one Al atom replacing Mo in the Mo(110)/a-SiO2/Mo(110) structure with 1.8 added O per nm², interface 1, electrode-side interfacial plane, coordination 6 Mo + 2 O, 8.9×10^13 cm^-2 by r²SCAN (remark: one site in one model) → d(Al–O), shortest bond of the Al atom 1.82 Å, Bader partial charge of Al 1.43 e